Calculated properties

Sr5Nb5O17 [Pnnm]; HSE06 hybrid DFT; theoretical density: 5.27 g/cc; energy relative to competing phases: 5 meV per atom